Computed values

We ran MACE-MPA-0 (machine-learned potential) on a neutral vacancy on the Ge sublattice (VGe) in Mn5B2Ge (space group Fmmm) (32-atom host supercell, chemical potentials taken from the elemental phases) and found that its formation energy is 1.8 eV.

We ran PET-OMAD-S (machine-learned potential) on the (100) surface of ZrPdAs2 (space group P4/nmm) (film thickness 13.5 Å) and found that its surface energy is 1.3 J/m2.

We ran HSE on Pd3CuGa2 (space group P4/mmm) and found that its density of states within about 0.4 eV of the Fermi level is 0.277 states/eV per atom.

When MnScLi2Se4 (space group P2/m) is calculated with PBEsol+DMFT, the largest lasting moment of a d shell in the paramagnet is 3.916 μB and the largest instantaneous moment of a d shell is 4.041 μB.